Simulation summary

At the LDA level, a neutral Ge-on-Si antisite defect (Ge(Si)) in Ti3Co3GeSi2 in P31m (periodic cell with 27 atoms) shows a N(E) within ~0.4 eV of EF of 0.747 states/eV per atom.

At the PBE level, Pt2Pd2Te7S in Pm (middle pair) shows a N(E) within ~0.4 eV of EF of 0.460 states/eV per atom and a binding energy Eb of the defect pair (negative for attraction) of 0.016 eV.

According to rSCAN, Al incorporated on the Si sublattice (Al(Si)) (3-fold site) in Ni7Si4 in P-6m2 (25% Al substitution) (remark: doubtful: the average over energy may be far from the value at the Fermi level itself, and can even change the other way) has a N(E) within ~0.4 eV of EF of 0.483 states/eV per atom.

According to PW91, Zn substituting for In in AlIn in R-3m (1 in 16) (remark: doubtful: the k-mesh, or the interpolation on it, may be too coarse) has a N(E) within ~0.4 eV of EF of 0.349 states/eV per atom.